{"formula": "amorphous phase of CaMgSi₂O₆", "case": "reaction Mg-O + H2O → Mg-OH + H-O of one molecule with one Mg-O bond, at one 1.91 Å bond picked as typical, with the attacked Mg bonded to 4 O, and the leaving O to 1 Si, 1 Mg and 1 Ca at angles of 98° and 142° to the bond", "xc": "rev-vdW-DF2 on r²SCAN+rVV10 geometries", "remark": "the same calculation in r2SCAN+rVV10 missed its lab check on reaction energies; a learned potential made the glass; other bonds change too; the search is unsure in glasses with a metal; the attacked bond doesn't fully break", "ΔE_rxn (vs. free molecule + empty glass, negative = favourable) [eV]": 0.81}
{"formula": "amorphous ternary oxide containing indium and zinc in a mole ratio of 1 to 5", "case": "Zn atom (bonded to 4 O; 3.53 Å from the defect) at interstitial H (charge +1; as a hydroxyl; nearest metals Zn at 2.4 Å, In at 2.8 Å, Zn at 2.8 Å, Zn at 2.8 Å and In at 2.9 Å)", "xc": "HSE06 on r²SCAN geometries", "remark": "such values missed their lab check; a learned potential made the glass; includes a lasting rearrangement of the glass", "⁶⁷Zn NMR quadrupolar coupling parameter C_Q [MHz]": 30.3}
{"formula": "HfO₂(1̄11) (monoclinic, clean surface)", "case": "surface O atom (bonded to 2 Hf, and to Cl of the adsorbate; 0.1 Å above the adsorbate-free surface's top heavy atom) beside reacted Cl2 (split into Cl (on O) and Cl (on Hf)), θ = 0.76 nm⁻²", "xc": "HSE06 ΔSCF on r²SCAN+rVV10 geometries", "remark": "its lab check passed, but had no case like this; other products may be lower; less sure, as electrons probably drifted into a level that the hole pulls down", "O 1s binding energy (referenced to the vacuum level of the adsorbate-free surface, calibrated to one measured line) [eV]": 537.70, "EB(O 1s) − EB(substrate O 1s) [eV]": 2.22}
{"formula": "the gas-phase dissociative electron attachment e⁻ + PH3 → PH2⁻ + H", "xc": "CCSD(T)//ωB97X-D3(BJ)", "remark": "not checked against measurements", "thermodynamic energy threshold E_thr at 0 K [eV]": 2.25}
{"formula": "α-cristobalite SiO₂(101) terminated by 4.9 non-geminal single silanol groups per nm²", "case": "reaction O-H* + SiMe3(NC4H8) → O-SiMe3* + pyrrolidine (first ligand exchange), surface supercell of 1.63 nm²", "xc": "ωB97M-V//r²SCAN+rVV10", "remark": "r2SCAN+rVV10 missed its lab check on barriers; a higher saddle may lie on the way; a lower path may exist", "ΔE‡ (from the adsorbed state) [eV]": 0.41, "transition-state energy relative to the separated reactants [eV]": -0.64}
{"formula": "zinc-blende InAs", "sg": "F4̄3m", "case": "F on the As site (FAs), charge state 0, off-center F resembling a vacancy-interstitial pair, defect density 1e20 cm⁻³", "xc": "HSE06 (partly with r²SCAN force constants) + T-matrix and Boltzmann transport", "remark": "the same calculation in r2SCAN missed its lab check; rough, as a distortion around the defect is nearly unstable", "κ_lat at 300 K with boundary scattering (L = 20 nm) [W m-1 K-1]": 2.34, "κ_lat at 300 K with boundary scattering (L = 100 nm) [W m-1 K-1]": 3.92, "κ_lat at 300 K with boundary scattering (L = 1000 nm) [W m-1 K-1]": 6.35}
{"formula": "Si₃N₄(0001) (β phase, NH₂: 6.0 nm⁻², NH: 6.0 nm⁻²)", "case": "intact adsorbed CH2, θ = 0.67 nm⁻²", "xc": "r²SCAN on r²SCAN+rVV10 geometries", "remark": "at best metastable, as a reacted form is lower", "adsorbate-induced vacuum level shift relative to the adsorbate-free surface [eV]": 0.56}
{"formula": "gas-phase dissociative electron attachment e⁻ + SnH3(OiPr) → SnH3 + OiPr⁻", "xc": "PBE0-D3(BJ)//ωB97X-D3(BJ)", "remark": "not checked against measurements", "thermodynamic energy threshold E_thr at 0 K [eV]": 1.52}
{"formula": "InGaZnO₄ (amorphous)", "case": "In atom (neighbours O at 2.04, 2.06, 2.06 and 2.09 Å; nearest metal In at 2.97 Å; 2.52 Å from the defect) at an O vacancy (charge +2; the missing O was bonded to 2 In and 1 Ga; nearest metals Ga at 2.1 Å, In at 2.5 Å, In at 2.5 Å, Ga at 2.6 Å and Ga at 3.3 Å)", "xc": "HSE06 on r²SCAN geometries", "remark": "such values missed their lab check, which had only other elements; a learned potential made the glass", "¹¹⁵In quadrupole coupling C_Q (eQV_zz/h) [MHz]": -248, "electric field gradient asymmetry parameter": 0.48}
{"formula": "amorphous In-Zn oxide (In:Zn = 1:1)", "case": "O atom (bonded to 2 In and 1 Zn; 3.19 Å from the defect) at interstitial H (charge -1; as a hydroxyl; nearest metals Zn at 2.5 Å, In at 2.6 Å, In at 2.7 Å, Zn at 2.8 Å and In at 2.8 Å)", "xc": "HSE06 on r²SCAN geometries", "remark": "such values missed their lab check; a learned potential made the glass; it may ionize in a larger cell; metals trap two of the electrons, and in HSE06 such forms are almost never as stable as charge +1; includes a lasting rearrangement of the glass", "¹⁷O C_Q [MHz]": 3.88}
{"formula": "P4mm PbTiO₃(001) slab between two RuO₂-terminated SrRuO₃(001) electrodes held at the same potential", "case": "thickness 21 cation planes, terminated by PbO, SrRuO₃ in the cubic perovskite structure strained to match the ferroelectric, abrupt junctions, single-domain state", "xc": "PBEsol on r²SCAN+rVV10 geometries", "remark": "the same calculation in r2SCAN+rVV10 missed its lab check; carriers spilled into the film in r2SCAN+rVV10, so barriers and fields reflect a pinned band edge, not the interface; includes any change in the interface's bonding", "Φn(P away from electrode) − Φn(P toward electrode) [eV]": 1.23}
{"formula": "interstitial H near the interface of Si3N4 on Si(001)", "case": "7.2 Å into the Si from interface 1, bonded to 2 Si at charge +1, bonded to 1 Si at charge -1", "xc": "HSE06", "remark": "one site in one model; this method missed its lab check; includes rebonding", "1D configuration coordinate offset ΔQ, charge states +1/-1 [amu^½ Å]": 4.5}
{"formula": "O vacancy with 2 added H atoms near the amorphous Al₂O₃/amorphous InGaZnO₄ interface", "case": "1.4 Å from interface 2 on the amorphous Al₂O₃ side", "xc": "TASK", "remark": "one site in one model; one charge is only metastable; the same calculation in HSE06 missed its lab check", "(+2/0) charge transition level above the a-InGaZnO₄ VBM [eV]": 2.75}
{"formula": "Ge(100)-(2×1), with one H on each dimer atom", "case": "SiH4 adsorbed, 1.28 nm² cell, gas at 10 Pa", "xc": "transition-state theory on rev-vdW-DF2//r²SCAN+rVV10", "remark": "not checked against measurements", "log10 θeq of the intact molecule at 250 °C, neglecting reactions": -8.4}
{"formula": "a-Al₂O₃ with an OH site density of 7.2 sites/nm²", "case": "reaction [C5H7O2]* + Mo(PhEt)2 → [C5H7O2]Mo(PhEt)* + PhEt (Mo(PhEt)2 = bis(ethylbenzene)molybdenum) at a full inhibitor layer of acetylacetone (enol) (bound by Hacac + OH* → C5H7O2* + H2O; 3.6 per nm²), supercell area of 1.11 nm²", "xc": "optB88-vdW//r²SCAN+rVV10", "remark": "not checked against measurements; one patch of a glass that a learned potential made; the slab has a lower form", "net reaction energy with reactants and products at infinite separation [eV]": 1.07}
{"formula": "RuOF₄ + HCl → RuOClF₃ + HF (gas-phase protonolysis)", "xc": "PW6B95-D3(BJ)//ωB97X-D3(BJ)", "remark": "the same calculation in ωB97M-V missed its lab check on activation energies; part of the path wasn't followed, so the barrier may be higher", "ΔH‡(298 K) relative to separated reactants on the singlet surface [kJ mol⁻¹]": 37.7}